With HSE06, we obtain for a (110) slab of TiVO₄ (approximately 14 Å in thickness, {112}-oriented with respect to the parent tetragonal axes) (remark: doubtful) an electron affinity of 4.83 eV.